First-principles data

According to PET-MAD-S 1.6 (machine-learned potential), Cs2CaCd2S4 [C2/m] has an arithmetic mean of the Voigt and Reuss shear moduli of 16.41 GPa, an isotropic Young's modulus in the Voigt–Reuss–Hill (VRH) scheme of 41.19 GPa, a Poisson's ratio (Voigt–Reuss–Hill average) of 0.255, a longitudinal sound speed in the polycrystalline material of 3.463 km s⁻¹, a shear sound speed (polycrystalline) of 1.986 km s⁻¹ and a Debye temperature derived from elastic moduli of 213.2 K. According to SevenNet-0 (machine-learned potential), Sb2TlO4F [C2/m] has an arithmetic mean of the Voigt and Reuss shear moduli of 20.97 GPa, an isotropic Young's modulus in the Voigt–Reuss–Hill (VRH) scheme of 55.39 GPa, a Poisson's ratio (Voigt–Reuss–Hill average) of 0.321, a longitudinal sound speed in the polycrystalline material of 3.266 km s⁻¹, a shear sound speed (polycrystalline) of 1.678 km s⁻¹ and a Debye temperature derived from elastic moduli of 227.9 K. At the MACE-MPA-0+D3(BJ) (machine-learned potential) level, Zn4Se3Te [I-42m] shows an arithmetic mean of the Voigt and Reuss shear moduli of 24.24 GPa, an isotropic Young's modulus in the Voigt–Reuss–Hill (VRH) scheme of 64.14 GPa, an elastic constant C11 of 80.34 GPa, an elastic constant C12 of 50.90 GPa, an elastic constant C13 of 51.35 GPa and an elastic constant C33 of 76.35 GPa. According to SevenNet-0 (machine-learned potential), Ba2SrGa2AsP3 [Cm] has an arithmetic mean of the Voigt and Reuss shear moduli of 14.74 GPa, an isotropic Young's modulus in the Voigt–Reuss–Hill (VRH) scheme of 38.71 GPa, a Poisson's ratio (Voigt–Reuss–Hill average) of 0.313, a longitudinal sound speed in the polycrystalline material of 3.444 km s⁻¹, a shear sound speed (polycrystalline) of 1.796 km s⁻¹ and a Debye temperature derived from elastic moduli of 199.3 K. At the MACE-MPA-0 (machine-learned potential) level, Ni2AgIn3 [Cmmm] shows an arithmetic mean of the Voigt and Reuss shear moduli of 36.07 GPa, an isotropic Young's modulus in the Voigt–Reuss–Hill (VRH) scheme of 94.01 GPa, a Poisson's ratio (Voigt–Reuss–Hill average) of 0.303, a longitudinal sound speed in the polycrystalline material of 3.965 km s⁻¹, a shear sound speed (polycrystalline) of 2.107 km s⁻¹ and a Debye temperature derived from elastic moduli of 260.9 K. At the PBEsol level, RbMgAgTe2 [I-4m2] shows an arithmetic mean of the Voigt and Reuss shear moduli of 10.90 GPa, an isotropic Young's modulus in the Voigt–Reuss–Hill (VRH) scheme of 28.25 GPa, an elastic constant C11 of 53.31 GPa, an elastic constant C12 of 9.06 GPa and an elastic constant C13 of 12.65 GPa. According to PBEsol, AgZnInTe2Se [P1] has an arithmetic mean of the Voigt and Reuss shear moduli of 17.03 GPa, an isotropic Young's modulus in the Voigt–Reuss–Hill (VRH) scheme of 45.76 GPa, a highest Γ-point phonon frequency of the simulation cell of 217.6 cm⁻¹, an energy of mixing ΔE_mix (reference states: AgZnInTe3 and AgZnInSe3, both in space group Cm) of 5.796 meV atom⁻¹, a Poisson's ratio (Voigt–Reuss–Hill average) of 0.344 and a longitudinal sound speed in the polycrystalline material of 3.485 km s⁻¹. At the MACE-MPA-0 (machine-learned potential) level, InGa2AuAs4 [Pmm2] shows an arithmetic mean of the Voigt and Reuss shear moduli of 17.50 GPa, an isotropic Young's modulus in the Voigt–Reuss–Hill (VRH) scheme of 47.58 GPa, a Poisson's ratio (Voigt–Reuss–Hill average) of 0.359, a longitudinal sound speed in the polycrystalline material of 3.622 km s⁻¹, a shear sound speed (polycrystalline) of 1.696 km s⁻¹ and a Debye temperature derived from elastic moduli of 192.8 K. According to PET-OMat-S (machine-learned potential), BaSr2NiO4 [C2/c] has an arithmetic mean of the Voigt and Reuss shear moduli of 37.09 GPa, an isotropic Young's modulus in the Voigt–Reuss–Hill (VRH) scheme of 95.77 GPa, a highest Γ-point phonon frequency of the simulation cell of 596.8 cm⁻¹, an energy of mixing ΔE_mix (reference states: Ba3NiO4 and Sr3NiO4, both in space group R-3c) of 20.16 meV atom⁻¹, a Poisson's ratio (Voigt–Reuss–Hill average) of 0.291 and a longitudinal sound speed in the polycrystalline material of 4.879 km s⁻¹. According to MACE-MPA-0 (machine-learned potential), Cs2SrCaBr6 [Fm-3m] has an arithmetic mean of the Voigt and Reuss shear moduli of 9.04 GPa, an isotropic Young's modulus in the Voigt–Reuss–Hill (VRH) scheme of 23.39 GPa, an elastic constant C11 of 41.71 GPa, an elastic constant C12 of 7.44 GPa, an elastic constant C44 of 5.72 GPa and a Poisson's ratio (Voigt–Reuss–Hill average) of 0.293. According to SevenNet-l3i5 (machine-learned potential), LaFeAl4Ge2 [R-3m] has an arithmetic mean of the Voigt and Reuss shear moduli of 28.83 GPa, an isotropic Young's modulus in the Voigt–Reuss–Hill (VRH) scheme of 77.72 GPa, an elastic constant C11 of 125.8 GPa, an elastic constant C12 of 66.33 GPa, an elastic constant C13 of 66.04 GPa and an elastic constant C33 of 118.7 GPa. At the PET-OMat-S+D3(BJ) (machine-learned potential) level, BaIn2P2 [R-3m] shows an arithmetic mean of the Voigt and Reuss shear moduli of 31.31 GPa, an isotropic Young's modulus in the Voigt–Reuss–Hill (VRH) scheme of 78.22 GPa, an elastic constant C11 of 98.27 GPa, an elastic constant C12 of 23.41 GPa, an elastic constant C13 of 31.57 GPa and an elastic constant C33 of 97.88 GPa. At the PET-OMAD-S (machine-learned potential) level, scandium(III) selenide (Sc2Se3) [R-3] shows an arithmetic mean of the Voigt and Reuss shear moduli of 32.02 GPa, an isotropic Young's modulus in the Voigt–Reuss–Hill (VRH) scheme of 77.65 GPa, an elastic constant C11 of 88.65 GPa, an elastic constant C12 of 22.42 GPa, an elastic constant C13 of 25.43 GPa and an elastic constant C33 of 81.61 GPa. At the MACE-MPA-0 (machine-learned potential) level, K2GaAlO4 [P2/m] shows an arithmetic mean of the Voigt and Reuss shear moduli of 64.22 GPa, an isotropic Young's modulus in the Voigt–Reuss–Hill (VRH) scheme of 161.7 GPa, a Poisson's ratio (Voigt–Reuss–Hill average) of 0.259, a longitudinal sound speed in the polycrystalline material of 6.919 km s⁻¹, a shear sound speed (polycrystalline) of 3.947 km s⁻¹ and a Debye temperature derived from elastic moduli of 570.0 K. At the PBEsol+SOC level, AuGaTe2 [I-42d] shows an arithmetic mean of the Voigt and Reuss shear moduli of 20.32 GPa, an isotropic Young's modulus in the Voigt–Reuss–Hill (VRH) scheme of 54.24 GPa, an elastic constant C11 of 72.41 GPa, an elastic constant C12 of 46.76 GPa, an elastic constant C13 of 45.99 GPa and an elastic constant C33 of 69.58 GPa. At the MACE-MPA-0 (machine-learned potential) level, Ta4GeSi7 [P4mm] shows an arithmetic mean of the Voigt and Reuss shear moduli of 112.5 GPa, an isotropic Young's modulus in the Voigt–Reuss–Hill (VRH) scheme of 278.0 GPa, an elastic constant C11 of 334.0 GPa, an elastic constant C12 of 41.94 GPa, an elastic constant C13 of 96.97 GPa and an elastic constant C33 of 475.8 GPa. At the PET-OMat-S (machine-learned potential) level, SrPbCl4 [R-3m] (1 + 1 superlattice) shows an arithmetic mean of the Voigt and Reuss shear moduli of 11.94 GPa, an isotropic Young's modulus in the Voigt–Reuss–Hill (VRH) scheme of 32.20 GPa, a Poisson's ratio (Voigt–Reuss–Hill average) of 0.349, a longitudinal sound speed in the polycrystalline material of 3.525 km s⁻¹, a shear sound speed (polycrystalline) of 1.699 km s⁻¹ and a Debye temperature derived from elastic moduli of 184.6 K. According to PET-MAD-S 1.6 (machine-learned potential), SnPb4Ge5 [R3m] has an arithmetic mean of the Voigt and Reuss shear moduli of 18.88 GPa, an isotropic Young's modulus in the Voigt–Reuss–Hill (VRH) scheme of 49.86 GPa, an elastic constant C11 of 74.85 GPa, an elastic constant C12 of 33.60 GPa, an elastic constant C13 of 30.19 GPa and an elastic constant C33 of 78.44 GPa. At the PBEsol level, Mg3ZnSi4O12 [C2] shows an arithmetic mean of the Voigt and Reuss shear moduli of 31.23 GPa, an isotropic Young's modulus in the Voigt–Reuss–Hill (VRH) scheme of 85.25 GPa, a highest Γ-point phonon frequency of the simulation cell of 1095 cm⁻¹, an energy of mixing ΔE_mix (reference states: ZnSiO3 and MgSiO3, both in space group Ibam) of -2.194 meV atom⁻¹, a Poisson's ratio (Voigt–Reuss–Hill average) of 0.365 and a longitudinal sound speed in the polycrystalline material of 7.497 km s⁻¹. According to PET-MAD-S 1.6 (machine-learned potential), CsAgHfF6 [P312] has an arithmetic mean of the Voigt and Reuss shear moduli of 6.26 GPa, an isotropic Young's modulus in the Voigt–Reuss–Hill (VRH) scheme of 17.23 GPa, an elastic constant C11 of 38.96 GPa, an elastic constant C12 of 31.17 GPa, an elastic constant C13 of 16.78 GPa and an elastic constant C33 of 22.65 GPa. According to MACE-MPA-0 (machine-learned potential), YWO4 [C2/c] has an arithmetic mean of the Voigt and Reuss shear moduli of 63.24 GPa, an isotropic Young's modulus in the Voigt–Reuss–Hill (VRH) scheme of 165.5 GPa, a Poisson's ratio (Voigt–Reuss–Hill average) of 0.309, a longitudinal sound speed in the polycrystalline material of 5.576 km s⁻¹, a shear sound speed (polycrystalline) of 2.933 km s⁻¹ and a Debye temperature derived from elastic moduli of 418.8 K. According to PBEsol, CsHgBiBr3Cl3 [P1] (remark: doubtful: it relaxed to a cell whose proportions differ from the given one's by over 8%) has an arithmetic mean of the Voigt and Reuss shear moduli of 3.34 GPa, an isotropic Young's modulus in the Voigt–Reuss–Hill (VRH) scheme of 8.93 GPa, a Poisson's ratio (Voigt–Reuss–Hill average) of 0.337, a longitudinal sound speed in the polycrystalline material of 1.781 km s⁻¹ and a shear sound speed (polycrystalline) of 0.883 km s⁻¹. At the PBEsol level, Na3TaSeS3 [Cm] shows an arithmetic mean of the Voigt and Reuss shear moduli of 5.17 GPa, an isotropic Young's modulus in the Voigt–Reuss–Hill (VRH) scheme of 14.43 GPa, a highest Γ-point phonon frequency of the simulation cell of 425.1 cm⁻¹, an energy of mixing ΔE_mix (reference states: Na3TaS4 and Na3TaSe4, both in space group I-42m) of -0.171 meV atom⁻¹, a Poisson's ratio (Voigt–Reuss–Hill average) of 0.395 and a longitudinal sound speed in the polycrystalline material of 3.113 km s⁻¹. According to LDA+SOC, AuIn2AsTe2 [I-4m2] has an arithmetic mean of the Voigt and Reuss shear moduli of 17.98 GPa, an isotropic Young's modulus in the Voigt–Reuss–Hill (VRH) scheme of 48.73 GPa, an elastic constant C11 of 81.69 GPa, an elastic constant C12 of 38.40 GPa, an elastic constant C13 of 48.41 GPa and an elastic constant C33 of 71.17 GPa. According to SevenNet-0 (machine-learned potential), CaPd2Pt2Ag [Imm2] has an arithmetic mean of the Voigt and Reuss shear moduli of 41.65 GPa, an isotropic Young's modulus in the Voigt–Reuss–Hill (VRH) scheme of 112.9 GPa, a Poisson's ratio (Voigt–Reuss–Hill average) of 0.356, a longitudinal sound speed in the polycrystalline material of 4.036 km s⁻¹, a shear sound speed (polycrystalline) of 1.909 km s⁻¹ and a Debye temperature derived from elastic moduli of 243.2 K. According to SevenNet-l3i5 (machine-learned potential), PbZnS2 [Pmn21] has an arithmetic mean of the Voigt and Reuss shear moduli of 7.39 GPa, an isotropic Young's modulus in the Voigt–Reuss–Hill (VRH) scheme of 20.32 GPa, a Poisson's ratio (Voigt–Reuss–Hill average) of 0.375, a longitudinal sound speed in the polycrystalline material of 2.599 km s⁻¹, a shear sound speed (polycrystalline) of 1.163 km s⁻¹ and a Debye temperature derived from elastic moduli of 132.6 K. At the GFN1-xTB (tight binding) level, InGaAlP3 [P3m1] shows an arithmetic mean of the Voigt and Reuss shear moduli of 32.58 GPa, an isotropic Young's modulus in the Voigt–Reuss–Hill (VRH) scheme of 84.73 GPa, an elastic constant C11 of 117.3 GPa, an elastic constant C12 of 49.07 GPa, an elastic constant C13 of 42.34 GPa and an elastic constant C33 of 135.2 GPa. At the SevenNet-0 (machine-learned potential) level, ZnBi2ZrO6 [R3] shows an arithmetic mean of the Voigt and Reuss shear moduli of 17.41 GPa, an isotropic Young's modulus in the Voigt–Reuss–Hill (VRH) scheme of 48.48 GPa, an elastic constant C11 of 146.6 GPa, an elastic constant C12 of 87.26 GPa, an elastic constant C13 of 35.12 GPa and an elastic constant C33 of 99.47 GPa. According to PBEsol+SOC, LaAlCl6 [Fm-3m] has an arithmetic mean of the Voigt and Reuss shear moduli of 16.42 GPa, an isotropic Young's modulus in the Voigt–Reuss–Hill (VRH) scheme of 43.53 GPa, an elastic constant C11 of 101.9 GPa, an elastic constant C12 of 11.51 GPa and an elastic constant C44 of 7.00 GPa. At the PET-MAD-S 1.6 (machine-learned potential) level, Al5Sb3Se3 [Pmm2] shows an arithmetic mean of the Voigt and Reuss shear moduli of 20.90 GPa, an isotropic Young's modulus in the Voigt–Reuss–Hill (VRH) scheme of 52.61 GPa, a Poisson's ratio (Voigt–Reuss–Hill average) of 0.259, a longitudinal sound speed in the polycrystalline material of 4.051 km s⁻¹, a shear sound speed (polycrystalline) of 2.311 km s⁻¹ and a Debye temperature derived from elastic moduli of 250.5 K. According to r2SCAN, calcium pyrovanadate (Ca2V2O7) [C2/m] has an arithmetic mean of the Voigt and Reuss shear moduli of 31.88 GPa, an isotropic Young's modulus in the Voigt–Reuss–Hill (VRH) scheme of 84.37 GPa, a highest Γ-point phonon frequency of the simulation cell of 937.2 cm⁻¹, a Poisson's ratio (Voigt–Reuss–Hill average) of 0.323, a longitudinal sound speed in the polycrystalline material of 6.385 km s⁻¹ and a shear sound speed (polycrystalline) of 3.262 km s⁻¹. According to PET-OMat-S (machine-learned potential), TaVMoCu [F-43m] has an arithmetic mean of the Voigt and Reuss shear moduli of 33.37 GPa, an isotropic Young's modulus in the Voigt–Reuss–Hill (VRH) scheme of 94.10 GPa, an elastic constant C11 of 193.0 GPa, an elastic constant C12 of 164.8 GPa, an elastic constant C44 of 58.64 GPa and a Poisson's ratio (Voigt–Reuss–Hill average) of 0.410.